When HfCrGa5 (P4/mmm) is calculated with r2SCAN + spin-orbit coupling, the orbital magnetic moment of chromium with spins along the a axis is 0.001 μ_B.
We ran r2SCAN on Zn2Sr3Ba (C2/m) and found that its magnetic moment is 0.02 μ_B/atom.
When Ir-193 Mossbauer data on IrNiSrSi2 (I-4m2) is calculated with r2SCAN, the QS(Ir) is -1.33 mm/s, the EFG V_zz (Ir) is -8.65 ×10²¹ V/m² and the asymmetry parameter η of the Ir EFG tensor is 0.00.
We ran r2SCAN on Ga2Au2Y (I4/mmm) and found that its EFG V_zz (Au) is -19.0 ×10²¹ V/m², its asymmetry parameter η of the Au EFG tensor is 0.00, its magnitude of e²qQ/h at the Au site is 251 MHz and its highest-frequency Au NQR line is 125 MHz.
We ran r2SCAN+U on Ba2AmMoO6 (C2/m) and found that its asymmetry parameter η of the Mo EFG tensor is 0.53.
We ran HSE06 + spin-orbit coupling on electrons in BiSb3Te6 (Cm) and found that its largest ratio of power factor to scattering time at room temperature with a thermopower of at least 100 μV/K in magnitude is 5.7 ×10¹⁰ W/(m K² s) and its largest ratio of power factor to scattering time at 900 K with a thermopower of at least 100 μV/K in magnitude is 18 ×10¹⁰ W/(m K² s).
We ran r2SCAN + spin-orbit coupling on Mn3Ti5 (P4/mmm) and found that its anisotropy constant K is -0.10 MJ/m³ and its magneto-crystalline anisotropy energy E_MCA is -0.014 meV per magnetic atom.
When Pt4TaCa2Ge3 (P-4m2) is calculated with r2SCAN, the EFG V_zz (Ta) is -1.02 ×10²¹ V/m².